Calculated properties

orthorhombic FrK₃F₄ [Cmmm, #65] by PET-MAD-S 1.6 (machine-learned potential) => enthalpy of formation -2.83 eV/atom
tetragonal MgHg₂Zn₂S₅ [I4̄m2, #119] by HSE06 => enthalpy of formation -0.79 eV/atom
cubic Sc₂AgGa [Fm3̄m, #225] by rMS-RPBEl => enthalpy of formation -0.52 eV/atom
orthorhombic MgSb₂ [Pna2₁, #33] by WC => enthalpy of formation -0.06 eV/atom
Na5H3F2 [C2/m] by PBEsol => enthalpy of formation -1.20 eV/atom
Ga5NAs4 [R3m] by BEEF-vdW => enthalpy of formation -0.17 eV/atom
orthorhombic NbNi₂ [Cmcm, #63] by AM05 (remark: doubtful: it includes the strain energy of another functional's geometry) => enthalpy of formation -0.26 eV/atom
monoclinic Cd₂MnI₂Cl₄ [C2/m, #12] by LDA => enthalpy of formation -1.12 eV/atom
orthorhombic Hf₄PdZn [Cmmm, #65] by r2SCAN => enthalpy of formation -0.36 eV/atom
YAg2Al [P63/mmc] by rMS-RPBEl (remark: doubtful: it includes the strain energy of another functional's geometry) => enthalpy of formation -0.40 eV/atom
rhombohedral Ag₂SnGeCl₆ [R3, #146] by r2SCAN+rVV10+SOC => enthalpy of formation -0.88 eV/atom
Hf2WPt [Fm-3m] by r2SCAN => enthalpy of formation -0.51 eV/atom
InSiS3 [P-31m] by HSE06+D3(BJ) => enthalpy of formation -0.81 eV/atom
tetragonal CaPdCuP₂ [I4̄m2, #119] by PET-OMat-S (machine-learned potential) => enthalpy of formation -0.73 eV/atom
triclinic CaPtSe₆ [P1̄, #2] by PBEsol => enthalpy of formation -0.45 eV/atom
orthorhombic AuMg₃Zn₂ [Amm2, #38] by PET-OMat-S (machine-learned potential) => enthalpy of formation -0.25 eV/atom
rhombohedral Nb₃N₂ [R3̄c, #167] by HSE06 => enthalpy of formation -1.12 eV/atom
rhombohedral SrCa₃Mg₆Ga₂ [R3m, #160] by HSE06 => enthalpy of formation -0.19 eV/atom
orthorhombic Ta₂Al₃Sn [Fmmm, #69] by r2SCAN-L => enthalpy of formation 0.02 eV/atom
tetragonal CaIrAl₃ [I4mm, #107] by r2SCAN+SOC => enthalpy of formation -0.57 eV/atom
cubic Hf₃ZrN [Pm3̄m, #221] by r2SCAN => enthalpy of formation -0.77 eV/atom
orthorhombic ZrRhPdAu [Pmmm, #47] by MACE-MPA-0 (machine-learned potential) => enthalpy of formation -0.69 eV/atom
tetragonal Nb₃Ga₂ [P4/mbm, #127] by r2SCAN => enthalpy of formation -0.45 eV/atom
hexagonal Rh₂Zn₄GeSi [P6̄m2, #187] by LDA (remark: doubtful: it includes the strain energy of another functional's geometry) => enthalpy of formation -0.39 eV/atom